{"formula": "rhombohedral WS₂", "case": "atomically thin sheet, 1L", "xc": "r2SCAN+D3(BJ)", "cleaving energy [J m-2]": 0.45}
{"formula": "CdSn₅O₆", "sg": "Pmm2", "case": "atomically thin sheet, thickness of 2 layers", "xc": "r2SCAN+D3(BJ)", "cleaving energy [J m-2]": 0.66}
{"formula": "ZrSSe", "sg": "P3̄m1", "case": "atomically thin sheet, 1L", "xc": "rev-vdW-DF2", "cleaving energy [J m-2]": 0.32}
{"formula": "WSeTe", "sg": "P63mc", "case": "sheet, 1 layer", "xc": "PBE+D3(BJ)", "cleaving energy [J m-2]": 0.63}